Simulation summary

- Ti3Ni4 (space group R-3), La substituting for Ti, 1 in 12: PBEsol substitutional energy 1.3 eV
- stannite-type CCdTS, As replacing Sn, 1 in 4: rev-vdW-DF2 (remark: doubtful: it includes the strain energy of another functional's geometry) substitutional energy 1.5 eV
- In₃Te₄ (space group R3̄m), Cd replacing In (site 1 of 2), 1 in 12: r2SCAN (remark: doubtful: it includes the strain energy of another functional's geometry) substitutional energy 0.0 eV
- HfZrCTe (space group P6₃mc), P replacing Te, 1 in 8: BEEF-vdW (remark: doubtful: it includes the strain energy of another functional's geometry) substitutional energy -0.7 eV
- ordered Cd₀.₆Hg₀.₂Zn₀.₂S (space group P1), Cu replacing Cd (site 1 of 3), 1 in 9: rev-vdW-DF2 (remark: doubtful: it includes the strain energy of another functional's geometry) substitutional energy 1.3 eV
- Y₅N (space group R3̄m), C replacing N, 1 in 4: r2SCAN substitutional energy 2.2 eV
- hexagonal chromium disilicide, Cl replacing Si, 1 in 18: BEEF-vdW substitutional energy 4.4 eV
- TaMo₇ (space group R3̄m), W replacing Mo (site 2 of 4), 1 in 28: r2SCAN substitutional energy 0.0 eV